DFT results

- B2NP (space group R3m): DFT (PBEsol) formation energy -0.3 eV/atom
- Ba2SrPbF4Cl2I2 (space group Pm): DFT (PBEsol) formation energy -2.8 eV/atom
- MgZnSiO4 (space group I212121): DFT (LDA) (remark: doubtful: it includes the strain energy of another functional's geometry) formation energy -2.8 eV/atom
- Tl2TiF6 (space group P-3m1): WC (remark: doubtful: it includes the strain energy of another functional's geometry) formation energy -2.7 eV/atom
- Co2ZrSi2 (space group I4/mmm): DFT (PBEsol) formation energy -0.9 eV/atom
- TaTi3Si4 (space group Pmmm): PET-MAD-S 1.6 (machine-learned potential) formation energy -0.5 eV/atom
- CaMgS2 (space group R-3m): PET-MAD-S 1.6 (machine-learned potential) formation energy -2.1 eV/atom
- IrPd2 (space group Cmmm): PET-OMat-S (machine-learned potential) formation energy 0.1 eV/atom
- LaRu3GeSi (space group P-6c2): DFT (r2SCAN) (remark: doubtful: it includes the strain energy of another functional's geometry) formation energy -0.6 eV/atom
- Na4O12IBr3 (space group R3): MACE-MPA-0 (machine-learned potential) formation energy -0.9 eV/atom
- ilmenite-type MgSnO3 (space group R-3): r2SCAN+rVV10 (remark: doubtful: it includes the strain energy of another functional's geometry) formation energy -2.5 eV/atom
- Ru2N (space group R-3m): WC (remark: doubtful: it includes the strain energy of another functional's geometry) formation energy 0.3 eV/atom